Relaxed structures from a DFT study of interstitial O near the interface of SiO2 on the polar faces of GaN

They can include metastable forms and reference structures, such as a clean host or a free molecule. Learned potentials proposed many of the starting structures, and made any amorphous part.

A periodic cell (Ga79H6N75O74Si33, charge +2, net moment 2 μB), relaxed in r2SCAN:
267
Lattice="11.4786 0 0 -0.4415 11.4701 0 0.483 -0.349 25.1699" pbc="T T T"
N 2.307 8.866 0.417
N 8.462 7.22 0.495
N 4.597 11.13 0.581
N 9.385 4.2 0.705
N 6.247 4.902 0.737
N 3.222 5.753 0.697
N 0.128 6.5 0.688
N 5.409 8.03 0.656
N 1.894 0.482 0.829
N 1.018 3.486 0.831
N 10.717 9.588 0.794
N 7.726 10.382 0.824
N 10.323 1.203 0.888
N 7.197 1.942 0.875
N 4.108 2.741 0.947
Ga 8.01 5.455 1.217
Ga 1.886 7.085 1.232
Ga 10.268 7.761 1.194
Ga 4.074 9.367 1.184
Ga 3.723 0.898 1.316
Ga 11.14 4.762 1.311
Ga 4.993 6.229 1.335
Ga 7.191 8.579 1.271
Ga 1.038 10.11 1.283
Ga 6.756 0.129 1.351
Ga 8.978 2.432 1.389
Ga 2.769 4.018 1.414
Ga 0.572 1.719 1.471
Ga 5.877 3.198 1.487
Ga 9.461 10.905 1.462
N 1.902 7.061 3.235
N 10.28 7.805 3.193
N 7.178 8.573 3.233
N 4.096 9.332 3.202
N 6.752 0.144 3.326
N 3.683 0.905 3.312
N 11.16 4.741 3.306
N 8.061 5.523 3.268
N 4.981 6.277 3.289
N 1.034 10.09 3.256
N 0.589 1.696 3.402
N 8.952 2.447 3.381
N 5.865 3.199 3.412
N 2.77 3.995 3.358
N 9.423 10.863 3.396
Ga 9.391 4.244 3.796
Ga 8.527 7.34 3.825
Ga 1.92 0.391 3.937
Ga 6.283 5.003 3.912
Ga 3.216 5.788 3.929
Ga 0.128 6.549 3.864
Ga 5.415 8.067 3.892
Ga 2.354 8.833 3.904
Ga 10.76 9.568 3.908
Ga 7.637 10.344 3.934
Ga 4.545 11.092 3.932
Ga 10.303 1.178 3.991
Ga 7.181 1.914 3.982
Ga 4.08 2.687 3.977
Ga 1.011 3.483 3.973
N 8.549 7.38 5.78
N 1.9 0.395 5.901
N 7.176 1.942 5.934
N 4.079 2.699 5.939
N 0.988 3.47 5.919
O 9.379 4.252 5.878
N 6.31 4.995 5.888
N 3.24 5.765 5.891
N 0.117 6.521 5.862
N 5.44 8.046 5.884
N 2.357 8.831 5.879
N 10.77 9.586 5.871
N 7.642 10.357 5.902
N 4.55 11.093 5.909
N 10.297 1.187 5.951
Ga 8.039 5.634 6.254
Ga 3.655 0.891 6.541
Ga 8.924 2.373 6.55
Ga 2.761 3.996 6.549
Ga 11.217 4.759 6.548
Ga 1.918 7.048 6.492
Ga 10.301 7.833 6.505
Ga 7.188 8.589 6.535
Ga 9.426 10.822 6.524
Ga 6.747 0.136 6.556
Ga 0.609 1.673 6.564
Ga 5.847 3.219 6.559
Ga 4.992 6.276 6.571
Ga 4.12 9.311 6.56
Ga 1.035 10.095 6.56
N 8.193 5.944 8.162
N 1.916 7.035 8.423
N 6.752 0.15 8.515
N 3.635 0.865 8.496
N 0.615 1.661 8.525
N 8.932 2.379 8.46
N 5.783 3.168 8.506
N 2.715 4 8.497
N 11.117 4.695 8.475
N 4.998 6.248 8.549
N 10.328 7.851 8.463
N 7.182 8.619 8.51
N 4.138 9.29 8.537
N 1.044 10.095 8.542
N 9.446 10.787 8.48
N 7.884 4.999 8.948
Ga 10.301 1.11 9.033
Ga 0.152 6.521 9.018
Ga 4 2.665 9.08
Ga 2.347 8.786 9.143
Ga 4.542 11.108 9.131
Ga 1.916 0.383 9.244
Ga 7.138 1.935 9.161
Ga 1.001 3.44 9.213
Ga 3.184 5.775 9.184
Ga 8.598 7.564 9.228
Ga 5.47 8.015 9.221
Ga 10.799 9.573 9.221
Ga 7.667 10.392 9.17
Ga 9.538 3.976 9.293
Ga 5.975 4.844 9.423
N 10.234 1.165 10.906
N 0.225 6.496 10.873
N 3.988 2.73 10.963
N 7.123 1.943 11.103
N 3.23 5.752 11.103
N 8.517 7.256 11.136
N 2.379 8.783 11.089
N 7.747 10.35 11.113
N 4.536 11.133 11.111
N 0.911 3.413 11.231
N 9.406 4.148 11.176
N 5.489 8.028 11.234
N 1.926 0.388 11.291
N 10.795 9.469 11.253
N 6.166 4.91 11.357
Ga 4.131 9.325 11.504
Ga 6.799 0.133 11.72
Ga 0.433 1.547 11.745
Ga 8.914 2.358 11.742
Ga 11.147 4.837 11.689
Ga 10.363 7.574 11.709
Ga 9.54 10.885 11.71
Ga 3.742 1.018 11.772
Ga 5.704 3.062 11.825
Ga 2.734 3.982 11.812
Ga 8.011 5.425 11.753
Ga 1.901 6.991 11.795
Ga 7.265 8.603 11.902
Ga 1.102 10.016 11.933
Ga 4.889 6.268 12.028
O 10.624 6.083 13.074
O 10.957 0.319 13.199
O 4.864 1.997 13.235
H 2.767 3.949 13.334
H 1.682 6.912 13.301
O 6.215 11.255 13.449
O 8.887 1.917 13.48
O 8.17 5.362 13.54
O 7.43 8.9 13.685
O 1.468 9.76 13.667
O 4.793 6.414 13.827
Si 9.82 0.887 14.299
Si 9.586 5.59 14.258
Si 7.082 10.312 14.427
Si 4.947 2.405 14.848
O 8.515 11.062 14.768
O 6.04 3.627 14.864
O 10.125 4.217 14.892
O 3.115 8.067 14.944
O 3.559 10.631 14.945
Si 2.376 9.504 14.966
Si 3.912 6.679 15.165
O 3.491 2.887 15.345
O 2.825 5.466 15.328
O 9.629 6.811 15.308
O 10.582 1.669 15.481
O 0.965 3.514 15.654
O 6.096 10.202 15.716
O 5.449 1.178 15.752
Si 10.88 3.211 15.92
Si 2.479 4.009 15.944
O 7.365 5.833 16.023
Si 4.739 11.058 15.986
Si 6.758 4.312 16.164
O 1.519 9.628 16.311
Si 8.506 6.939 16.458
O 4.773 6.799 16.564
O 7.883 3.288 16.695
O 8.175 8.518 16.654
O 10.479 9.882 16.846
O 5.594 4.442 17.287
O 10.329 3.386 17.445
O 2.595 4.09 17.527
Si 0.47 9.616 17.514
Si 9.005 9.652 17.489
O 4.218 10.795 17.488
O 8.079 10.965 17.672
Si 5.25 5.927 17.873
O 9.099 6.467 17.883
Si 8.806 3.203 18.039
O 0.517 8.18 18.284
O 0.87 10.812 18.548
O 6.585 6.415 18.697
O 8.585 1.812 18.807
Si 2.716 4.86 18.927
O 4.039 5.803 18.926
Si 4.86 -0.165 19.016
Si 7.991 0.321 18.982
O 9.372 9.203 19.01
O 6.399 0.305 19.13
O 8.336 4.351 19.091
Si 8.119 5.959 19.075
O 1.431 5.806 19.186
O 3.957 1.162 19.27
Si 0.981 7.311 19.575
O 2.862 3.659 19.976
O 4.019 10.058 19.999
Si 1.169 -0.136 20.082
O 2.265 8.045 20.227
O 1.624 1.4 20.318
Si 3.102 2.101 20.29
O 8.122 11.081 20.331
Si 9.408 10.11 20.362
O 8.588 6.608 20.47
O 10.672 11.103 20.52
O 11.224 7.159 20.638
Si 2.863 9.379 20.92
O 1.666 10.457 21.06
Si 9.763 7.373 21.282
O 9.44 8.95 21.478
O 3.96 2.205 21.659
O 5.362 0.053 22.297
O 3.253 8.941 22.449
Si 4.844 1.487 22.778
O 9.682 6.759 22.815
O 5.742 8.965 23.374
O 4.924 4.47 23.495
O 11.079 4.579 23.545
O 2.329 5.043 23.54
O 1.12 7.661 23.492
O 6.061 2.242 23.561
O 9.763 2.227 23.634
O 8.376 4.437 23.645
O 6.978 6.562 23.632
O 1.133 1.21 23.72
Si 2.292 8.713 23.747
Ga 5.611 10.706 23.731
O 7.796 -0.236 23.785
O 4.278 6.915 23.775
O 8.318 8.637 23.836
O 9.925 10.653 23.808
O 3.719 1.032 23.936
Ga 6.61 4.009 23.93
Ga 0.769 5.91 23.878
Si 8.534 7.049 23.913
O 1.64 10.209 23.865
Si 9.799 3.771 24.034
Si 5.739 7.564 24.048
Ga 10.869 0.895 24.063
Si 3.779 5.388 24.06
Si 2.324 0.29 24.231
Si 8.453 10.178 24.215
H 11.147 9.373 24.948
H 7.65 1.558 25.017
H 1.516 3.082 24.976
H 4.665 2.417 25.099

A periodic cell (Ga79H6N75O74Si33, charge +2, net moment 2 μB), relaxed in r2SCAN:
267
Lattice="11.4786 0 0 -0.4415 11.4701 0 0.483 -0.349 25.1699" pbc="T T T"
N 2.285 8.853 0.419
N 8.44 7.2 0.498
N 4.58 11.111 0.579
N 9.362 4.181 0.707
N 6.222 4.883 0.735
N 3.195 5.738 0.686
N 0.101 6.485 0.691
N 5.393 8.018 0.653
N 1.87 0.46 0.83
N 0.992 3.468 0.831
N 10.693 9.564 0.81
N 7.708 10.355 0.832
N 10.302 1.182 0.894
N 7.182 1.917 0.87
N 4.079 2.72 0.934
Ga 7.986 5.435 1.218
Ga 1.861 7.071 1.229
Ga 10.238 7.739 1.213
Ga 4.055 9.35 1.183
Ga 3.701 0.876 1.31
Ga 11.116 4.746 1.313
Ga 4.965 6.216 1.32
Ga 7.175 8.553 1.285
Ga 1.013 10.091 1.29
Ga 6.739 0.105 1.354
Ga 8.959 2.414 1.393
Ga 2.745 4.002 1.402
Ga 0.551 1.7 1.474
Ga 5.852 3.167 1.465
Ga 9.439 10.885 1.474
N 1.873 7.05 3.23
N 10.241 7.781 3.22
N 4.078 9.315 3.202
N 6.739 0.117 3.331
N 3.66 0.88 3.306
N 2.748 3.977 3.345
N 11.138 4.727 3.309
N 8.03 5.495 3.268
N 4.945 6.27 3.267
N 7.168 8.541 3.254
N 1.006 10.069 3.264
N 0.568 1.676 3.405
N 8.935 2.429 3.384
N 5.84 3.16 3.386
N 9.402 10.844 3.409
Ga 9.369 4.227 3.801
Ga 1.899 0.371 3.939
Ga 6.233 4.974 3.864
Ga 3.185 5.773 3.914
Ga 0.104 6.535 3.872
Ga 8.498 7.292 3.871
Ga 5.396 8.05 3.893
Ga 2.336 8.818 3.905
Ga 10.734 9.545 3.924
Ga 4.528 11.075 3.932
Ga 10.283 1.161 4.001
Ga 7.165 1.893 3.976
Ga 4.056 2.663 3.962
Ga 0.992 3.464 3.966
Ga 7.62 10.315 3.95
N 6.2 4.959 5.805
N 1.88 0.376 5.902
N 7.17 1.925 5.931
N 4.049 2.672 5.923
N 0.974 3.452 5.908
O 9.361 4.243 5.886
N 3.194 5.756 5.872
N 0.098 6.518 5.867
N 8.511 7.276 5.865
N 5.427 8.037 5.885
N 2.345 8.825 5.88
N 10.741 9.556 5.888
N 7.631 10.315 5.923
N 4.543 11.085 5.909
N 10.278 1.175 5.963
Ga 7.925 5.529 6.262
Ga 3.638 0.873 6.54
Ga 5.816 3.191 6.526
Ga 2.747 3.982 6.535
Ga 11.226 4.754 6.544
Ga 4.941 6.271 6.539
Ga 1.896 7.046 6.492
Ga 10.271 7.803 6.538
Ga 9.411 10.81 6.54
Ga 6.744 0.118 6.559
Ga 0.597 1.661 6.565
Ga 8.914 2.381 6.556
Ga 7.179 8.544 6.57
Ga 4.111 9.306 6.561
Ga 1.015 10.079 6.564
N 7.584 5.341 8.172
N 1.914 7.058 8.422
N 6.775 0.151 8.521
N 3.642 0.87 8.495
N 0.618 1.662 8.526
N 8.94 2.475 8.469
N 5.798 3.166 8.479
N 2.743 3.998 8.482
N 11.227 4.703 8.466
N 4.926 6.285 8.514
N 10.328 7.865 8.492
N 7.217 8.552 8.548
N 4.152 9.307 8.539
N 1.049 10.103 8.546
N 9.442 10.81 8.496
N 8.568 5.663 8.904
Ga 10.292 1.148 9.035
Ga 0.167 6.541 9.032
Ga 4.021 2.67 9.068
Ga 2.359 8.8 9.145
Ga 4.556 11.122 9.135
Ga 1.924 0.389 9.246
Ga 7.162 1.956 9.154
Ga 1.045 3.431 9.212
Ga 3.161 5.781 9.176
Ga 5.469 8.018 9.223
Ga 10.806 9.593 9.232
Ga 7.673 10.371 9.185
Ga 9.63 4.059 9.284
Ga 5.978 4.891 9.289
Ga 8.645 7.564 9.358
N 10.245 1.186 10.908
N 4.007 2.755 10.949
N 0.233 6.518 10.89
N 7.143 1.962 11.094
N 3.241 5.764 11.094
N 2.393 8.8 11.092
N 7.754 10.369 11.132
N 4.552 11.152 11.117
N 0.929 3.424 11.228
N 9.422 4.17 11.164
N 6.228 4.952 11.231
N 5.503 8.05 11.235
N 1.947 0.411 11.295
N 8.552 7.326 11.266
N 10.817 9.496 11.267
Ga 4.144 9.343 11.507
Ga 6.812 0.16 11.729
Ga 0.447 1.563 11.747
Ga 8.931 2.387 11.736
Ga 11.168 4.85 11.697
Ga 8.046 5.461 11.749
Ga 9.553 10.908 11.715
Ga 3.766 1.048 11.774
Ga 5.732 3.103 11.769
Ga 2.75 3.998 11.81
Ga 1.922 7.007 11.799
Ga 10.405 7.605 11.774
Ga 1.123 10.042 11.937
Ga 4.92 6.277 11.979
Ga 7.266 8.64 11.955
O 10.657 6.066 13.101
O 10.976 0.345 13.201
O 4.889 2.042 13.214
H 2.777 3.959 13.33
H 1.693 6.929 13.302
O 6.667 -0.157 13.465
O 8.916 1.953 13.478
O 8.186 5.332 13.534
O 7.386 8.936 13.734
O 1.474 9.768 13.673
O 4.822 6.361 13.787
Si 9.837 0.917 14.3
Si 9.592 5.587 14.267
Si 7.078 10.365 14.451
Si 4.957 2.439 14.831
O 8.528 11.094 14.768
O 6.064 3.645 14.862
O 10.116 4.231 14.939
O 3.198 8.091 14.866
Si 2.405 9.501 14.954
O 3.556 10.659 14.954
Si 3.949 6.68 15.122
O 3.499 2.93 15.316
O 2.825 5.503 15.312
O 9.624 6.836 15.286
O 10.603 1.684 15.489
O 0.972 3.541 15.659
O 6.102 10.266 15.746
O 5.427 1.215 15.755
Si 10.892 3.222 15.943
Si 2.488 4.043 15.931
O 7.384 5.838 16.019
Si 4.728 11.097 15.999
Si 6.779 4.317 16.167
O 1.555 9.55 16.31
O 4.801 6.802 16.528
Si 8.517 6.953 16.453
O 7.898 3.29 16.705
O 8.188 8.531 16.659
O 10.512 9.865 16.845
O 5.612 4.452 17.287
O 10.345 3.379 17.471
O 2.616 4.118 17.513
Si 0.501 9.586 17.512
Si 9.036 9.654 17.491
O 4.204 10.816 17.495
O 8.132 10.983 17.676
Si 5.269 5.945 17.852
O 9.118 6.474 17.874
Si 8.815 3.208 18.053
O 0.524 8.159 18.298
O 0.912 10.79 18.534
O 6.602 6.437 18.677
O 8.583 1.823 18.828
Si 2.745 4.873 18.92
O 4.055 5.835 18.904
Si 4.88 -0.175 19.027
Si 8.018 0.319 18.987
O 9.391 9.197 19.012
O 6.426 0.271 19.123
O 8.344 4.366 19.093
Si 8.131 5.975 19.065
O 1.454 5.8 19.21
O 3.999 1.161 19.297
Si 0.99 7.3 19.594
O 2.918 3.666 19.957
O 4.038 10.042 20.003
Si 1.195 -0.131 20.059
O 2.26 8.054 20.25
O 1.634 1.415 20.269
Si 3.117 2.106 20.285
O 8.15 11.08 20.336
Si 9.435 10.106 20.362
O 8.59 6.625 20.463
O 10.701 11.098 20.5
O 11.231 7.137 20.651
Si 2.873 9.387 20.931
O 1.698 10.491 21.059
Si 9.769 7.369 21.288
O 9.47 8.952 21.483
O 3.928 2.199 21.683
O 5.362 0.046 22.289
O 3.243 8.951 22.467
Si 4.824 1.468 22.784
O 9.671 6.745 22.817
O 5.736 8.951 23.364
O 4.906 4.463 23.485
O 11.06 4.559 23.549
O 2.308 5.034 23.529
O 1.106 7.642 23.488
O 6.034 2.228 23.573
O 9.743 2.207 23.638
O 8.356 4.419 23.643
O 6.963 6.546 23.631
O 1.113 1.199 23.723
Ga 5.597 10.689 23.726
O 7.783 -0.253 23.795
O 4.263 6.906 23.772
O 8.306 8.62 23.832
Si 2.269 8.702 23.751
O 9.91 10.634 23.819
O 3.703 0.986 23.934
Ga 6.589 3.998 23.928
Ga 0.745 5.895 23.878
Si 8.519 7.033 23.913
O 1.593 10.187 23.869
Si 9.778 3.752 24.036
Si 5.725 7.552 24.043
Ga 10.85 0.877 24.07
Si 3.757 5.379 24.05
Si 2.297 0.266 24.232
Si 8.438 10.158 24.222
H 7.646 1.525 25.012
H 1.483 3.06 24.976
H 11.121 9.345 24.963
H 4.634 2.395 25.088

A periodic cell (Ga79H6N75O74Si33, charge +1, net moment 1 μB), relaxed in r2SCAN:
267
Lattice="11.4786 0 0 -0.4415 11.4701 0 0.483 -0.349 25.1699" pbc="T T T"
N 2.316 8.864 0.417
N 8.471 7.22 0.491
N 4.605 11.13 0.583
N 9.395 4.198 0.695
N 6.259 4.901 0.73
N 3.233 5.75 0.699
N 0.137 6.497 0.689
N 5.417 8.029 0.658
N 1.905 0.481 0.828
N 1.029 3.485 0.83
N 10.727 9.587 0.791
N 7.733 10.383 0.819
N 10.332 1.202 0.884
N 7.206 1.942 0.872
N 4.12 2.741 0.948
Ga 8.023 5.454 1.226
Ga 1.896 7.081 1.242
Ga 10.278 7.759 1.202
Ga 4.083 9.365 1.193
Ga 3.733 0.9 1.329
Ga 11.147 4.759 1.319
Ga 5.006 6.226 1.344
Ga 7.199 8.579 1.277
Ga 1.047 10.109 1.289
Ga 6.765 0.131 1.359
Ga 8.987 2.433 1.393
Ga 2.779 4.016 1.422
Ga 0.581 1.719 1.474
Ga 5.888 3.201 1.494
Ga 9.469 10.903 1.463
N 1.913 7.057 3.237
N 10.289 7.802 3.191
N 7.186 8.573 3.229
N 4.104 9.331 3.203
N 6.76 0.144 3.325
N 3.694 0.907 3.316
N 11.169 4.737 3.302
N 8.077 5.52 3.253
N 4.997 6.274 3.291
N 1.043 10.089 3.256
N 0.6 1.694 3.4
N 8.961 2.443 3.372
N 5.878 3.204 3.412
N 2.781 3.994 3.361
N 9.432 10.859 3.39
Ga 9.4 4.24 3.816
Ga 8.534 7.334 3.836
Ga 1.93 0.391 3.945
Ga 6.31 5.007 3.936
Ga 3.232 5.786 3.941
Ga 0.135 6.544 3.873
Ga 5.426 8.065 3.902
Ga 2.362 8.83 3.911
Ga 10.766 9.563 3.915
Ga 7.645 10.342 3.942
Ga 4.554 11.091 3.941
Ga 10.312 1.175 3.993
Ga 7.19 1.916 3.988
Ga 4.096 2.691 3.989
Ga 1.021 3.482 3.981
O 9.407 4.215 5.846
N 8.551 7.393 5.769
N 1.913 0.394 5.902
N 10.313 1.174 5.942
N 7.182 1.943 5.932
N 4.097 2.704 5.944
N 1 3.469 5.92
N 6.35 5.003 5.892
N 3.259 5.766 5.896
N 0.124 6.515 5.86
N 5.445 8.049 5.884
N 2.362 8.828 5.879
N 10.778 9.582 5.869
N 7.647 10.363 5.9
N 4.556 11.093 5.91
Ga 8.094 5.64 6.34
Ga 3.667 0.897 6.548
Ga 8.937 2.358 6.549
Ga 1.926 7.041 6.498
Ga 10.298 7.826 6.513
Ga 7.194 8.591 6.545
Ga 9.433 10.816 6.529
Ga 6.754 0.141 6.563
Ga 0.618 1.672 6.567
Ga 5.869 3.237 6.576
Ga 2.772 3.998 6.558
Ga 11.213 4.752 6.556
Ga 5.024 6.272 6.587
Ga 4.125 9.309 6.565
Ga 1.039 10.093 6.564
N 8.219 5.971 8.153
N 8.946 2.327 8.448
N 1.91 7.028 8.424
N 6.746 0.167 8.517
N 3.64 0.874 8.498
N 0.622 1.656 8.524
N 5.79 3.192 8.517
N 2.716 4.001 8.501
N 11.111 4.675 8.475
N 10.32 7.855 8.463
N 7.159 8.674 8.509
N 4.127 9.296 8.538
N 1.042 10.095 8.541
N 9.45 10.781 8.48
N 5 6.254 8.558
Ga 10.31 1.101 9.033
N 7.896 4.984 9.003
Ga 0.13 6.509 9.004
Ga 4.015 2.682 9.083
Ga 2.338 8.78 9.139
Ga 4.544 11.113 9.129
Ga 1.922 0.381 9.239
Ga 7.143 1.953 9.155
Ga 0.993 3.441 9.209
Ga 9.473 3.981 9.247
Ga 3.195 5.774 9.186
Ga 8.544 7.528 9.174
Ga 5.472 8.023 9.214
Ga 10.791 9.562 9.217
Ga 7.666 10.409 9.172
Ga 6.052 4.888 9.442
N 10.239 1.157 10.908
N 0.217 6.492 10.862
N 3.981 2.724 10.967
N 7.119 1.947 11.102
N 3.22 5.754 11.108
N 8.503 7.262 11.116
N 2.373 8.781 11.086
N 7.744 10.359 11.118
N 4.534 11.13 11.111
N 0.915 3.41 11.228
N 9.408 4.134 11.165
N 5.484 8.027 11.234
N 10.792 9.465 11.249
N 1.923 0.382 11.29
N 6.139 4.906 11.401
Ga 4.128 9.32 11.491
Ga 6.797 0.139 11.718
Ga 0.436 1.55 11.729
Ga 8.916 2.36 11.732
Ga 11.133 4.829 11.664
Ga 8.003 5.418 11.711
Ga 10.342 7.569 11.674
Ga 9.54 10.88 11.706
Ga 3.738 1.013 11.762
Ga 5.696 3.067 11.824
Ga 2.732 3.983 11.808
Ga 1.886 6.987 11.786
Ga 7.267 8.599 11.887
Ga 1.094 10.01 11.924
Ga 4.881 6.264 12.037
O 10.627 6.077 13.064
O 10.949 0.302 13.207
O 4.85 1.988 13.239
H 2.768 3.954 13.333
H 1.674 6.926 13.295
O 8.883 1.91 13.474
O 8.165 5.366 13.515
O 6.208 11.27 13.452
O 7.419 8.907 13.676
O 1.46 9.761 13.664
O 4.764 6.445 13.839
Si 9.577 5.59 14.232
Si 9.811 0.88 14.293
Si 7.073 10.315 14.418
Si 4.932 2.397 14.842
O 8.502 11.064 14.783
O 6.021 3.624 14.867
O 10.106 4.222 14.897
O 3.552 10.626 14.943
O 3.073 8.065 14.995
Si 2.357 9.511 14.967
Si 3.889 6.686 15.177
O 2.814 5.462 15.345
O 9.613 6.808 15.294
O 3.478 2.878 15.352
O 10.569 1.668 15.479
O 0.95 3.513 15.659
O 6.088 10.198 15.712
O 5.436 1.177 15.759
Si 10.862 3.21 15.912
Si 2.467 4.001 15.946
O 7.345 5.833 16.018
Si 4.733 11.054 15.979
Si 6.743 4.31 16.158
O 1.498 9.671 16.309
Si 8.494 6.933 16.443
O 4.757 6.799 16.578
O 7.868 3.288 16.694
O 8.163 8.511 16.654
O 10.461 9.889 16.848
O 5.585 4.439 17.291
O 10.316 3.381 17.443
O 2.584 4.074 17.532
Si 0.453 9.629 17.512
Si 8.986 9.65 17.485
O 4.213 10.789 17.485
O 8.054 10.96 17.674
Si 5.239 5.922 17.877
O 9.086 6.46 17.871
Si 8.794 3.201 18.033
O 0.512 8.187 18.275
O 0.848 10.819 18.555
O 6.574 6.411 18.702
O 8.571 1.81 18.804
Si 2.703 4.852 18.926
O 4.031 5.788 18.933
Si 4.844 -0.164 19.009
Si 7.973 0.32 18.981
O 9.358 9.206 19.007
O 6.381 0.311 19.136
O 8.327 4.348 19.09
Si 8.11 5.956 19.067
O 1.421 5.807 19.174
O 3.937 1.163 19.258
Si 0.974 7.313 19.563
O 2.838 3.655 19.983
O 4.002 10.064 19.998
Si 1.154 -0.14 20.092
O 2.263 8.039 20.215
O 1.619 1.391 20.338
Si 3.094 2.098 20.292
O 8.106 11.08 20.329
Si 9.394 10.111 20.361
O 8.585 6.606 20.46
O 10.655 11.107 20.525
O 11.218 7.165 20.626
Si 2.853 9.372 20.919
O 1.645 10.438 21.061
Si 9.757 7.372 21.277
O 9.431 8.949 21.472
O 3.974 2.2 21.646
O 5.362 0.046 22.305
O 3.253 8.928 22.441
Si 4.851 1.486 22.777
O 9.679 6.759 22.807
O 5.742 8.965 23.377
O 6.071 2.242 23.549
O 4.932 4.468 23.494
O 11.083 4.588 23.532
O 2.339 5.042 23.54
O 1.128 7.66 23.492
O 9.783 2.23 23.618
O 8.383 4.429 23.631
O 6.984 6.564 23.631
O 1.141 1.202 23.713
Ga 5.615 10.705 23.743
O 7.802 -0.238 23.776
O 4.286 6.913 23.775
O 8.323 8.639 23.83
Si 2.303 8.709 23.751
O 9.929 10.655 23.8
O 3.722 1.046 23.931
Ga 6.619 4.009 23.936
Ga 0.779 5.908 23.888
Si 8.54 7.052 23.915
O 1.662 10.21 23.86
Si 9.808 3.772 24.029
Ga 10.877 0.895 24.067
Si 3.788 5.386 24.066
Si 5.745 7.564 24.053
Si 2.334 0.29 24.234
Si 8.459 10.18 24.215
H 11.158 9.369 24.945
H 7.656 1.558 25.014
H 1.529 3.082 24.976
H 4.672 2.415 25.101
